Calculated properties

We ran DFT-r2SCAN on a Ga atom (bonded to 4 O; 2.78 Å from the defect) at an O vacancy with one H 2.9 Å away (charge -1; as H on metal; the missing O was bonded to 3 In; the metals nearest to the vacant site are In at 1.9 Å, In at 1.9 Å, In at 2.0 Å, Zn at 2.9 Å and Ga at 3.5 Å) in a-InGaZnO<sub>4</sub> obtained at a quenching rate of 3 K ps⁻¹ (remark: such values missed their lab check; a learned potential made the glass; metals trap two of the electrons, and in HSE06 such forms are almost never as stable as charge +1; includes a lasting rearrangement of the glass) and found that its nuclear quadrupole coupling constant C_Q of ⁷¹Ga is 16.1 MHz and its asymmetry parameter of the nuclear quadrupole interaction is 0.55.
When a Ga atom (bonded to 4 O at 1.82 to 1.86 Å) (the lower in coupling of 2 such) in a-GaZnO (Ga:Zn = 1:2) (sample 7, generated by quenching, no defect introduced) is calculated with r²SCAN with semicore states (remark: such values missed their lab check; a learned potential made the glass), the nuclear quadrupole coupling constant C_Q of ⁷¹Ga is 10.0 MHz.
We ran DFT-r2SCAN on a Ga atom (bonded to 4 O; 3.27 Å from the defect) at interstitial H (charge -1; as H on metal; nearest metals Ga at 1.6 Å, In at 2.3 Å, Ga at 3.0 Å, In at 3.1 Å and Ga at 3.2 Å) in amorphous In-Ga oxide (In:Ga = 1:5) (remark: such values missed their lab check; a learned potential made the glass; usually not the lowest form at this charge; the sign means little, as η is near 1) and found that its nuclear quadrupole coupling constant C_Q of ⁷¹Ga is 13.3 MHz and its asymmetry parameter of the nuclear quadrupole interaction is 0.91.
When a Ga atom (with a share of the trapped electrons; neighbours O at 1.92, 1.97 and 2.11 Å; nearest metal Ga at 2.85 Å; 3.16 Å from the defect) at interstitial H (charge -1; as a hydroxyl; nearest metals Ga at 2.5 Å, Ga at 2.5 Å, Ga at 2.7 Å, Ga at 3.2 Å and Ga at 3.2 Å) in amorphous Ga2O3 is calculated with LAK on r²SCAN geometries (remark: such values missed their lab check; a learned potential made the glass; metals trap two of the electrons), the nuclear quadrupole coupling constant C_Q of ⁷¹Ga is -34.3 MHz and the asymmetry parameter of the nuclear quadrupole interaction is 0.58.